Ca3(SeO4)(TeO3)2 (No. 4) by DFT (r2SCAN) (remark: signs depend on the cell's orientation) → piezo constant e34 0.09 C m⁻², piezo constant e36 0.00 C m⁻²
CuGa3P2Se2 (No. 115) by DFT (r2SCAN) (remark: signs depend on the cell's orientation) → piezo constant e15 -0.07 C m⁻², piezo constant e31 -0.07 C m⁻²
CaCo3(CO3)4 (No. 1) by r2SCAN+U and HSE06 (remark: signs depend on the cell's orientation) → piezo constant e11 -0.11 C m⁻², piezo constant e12 0.02 C m⁻², piezo constant e13 -0.05 C m⁻², piezo constant e14 0.00 C m⁻², piezo constant e15 0.22 C m⁻², piezo constant e16 -0.24 C m⁻²
GdY15O24 (No. 5) by r2SCAN and HSE06 (remark: signs depend on the cell's orientation) → piezo constant e34 0.01 C m⁻², piezo constant e36 0.00 C m⁻²
ZnIn2Te3S (P1) by r2SCAN+rVV10 and r2SCAN (remark: signs depend on the cell's orientation) → piezo constant e21 -0.01 C m⁻², piezo constant e22 0.05 C m⁻², piezo constant e23 0.00 C m⁻², piezo constant e24 -0.10 C m⁻², piezo constant e25 0.16 C m⁻², piezo constant e26 0.00 C m⁻²
LaY7O12 (No. 24) by DFT (r2SCAN) (remark: signs depend on the cell's orientation) → piezo constant e14 0.07 C m⁻², piezo constant e25 0.06 C m⁻², piezo constant e36 0.05 C m⁻²
La6Al2GeS14 (No. 143) by DFT (r2SCAN) (remark: signs depend on the cell's orientation) → piezo constant e11 -0.04 C m⁻², piezo constant e14 -0.03 C m⁻², piezo constant e15 -0.16 C m⁻², piezo constant e22 -0.03 C m⁻², piezo constant e31 -0.42 C m⁻², piezo constant e33 0.47 C m⁻²
SrWON2 (No. 1) by DFT (r2SCAN) (remark: signs depend on the cell's orientation) → piezo constant e21 -1.11 C m⁻², piezo constant e22 1.95 C m⁻², piezo constant e23 -0.44 C m⁻², piezo constant e24 -2.14 C m⁻², piezo constant e25 -0.23 C m⁻², piezo constant e26 -0.29 C m⁻²
ordered Sc0.5Al0.5N (No. 26) by DFT (r2SCAN) (remark: signs depend on the cell's orientation) → piezo constant e15 0.16 C m⁻², piezo constant e24 0.18 C m⁻², piezo constant e31 0.73 C m⁻², piezo constant e32 0.88 C m⁻², piezo constant e33 -3.20 C m⁻²
Ag2HgGeTe3S (Cm) by r2SCAN+rVV10 and r2SCAN (remark: signs depend on the cell's orientation) → piezo constant e11 -0.85 C m⁻², piezo constant e12 0.29 C m⁻², piezo constant e13 -0.05 C m⁻², piezo constant e15 0.11 C m⁻², piezo constant e24 -0.11 C m⁻², piezo constant e26 -0.06 C m⁻²
Mg2SiSe4 (I-42m) by r2SCAN+rVV10 and r2SCAN (remark: signs depend on the cell's orientation) → piezo constant e14 0.18 C m⁻², piezo constant e36 0.30 C m⁻²
Zn3BeSe4 (No. 121) by DFT (r2SCAN) (remark: signs depend on the cell's orientation) → piezo constant e14 0.03 C m⁻², piezo constant e36 0.04 C m⁻²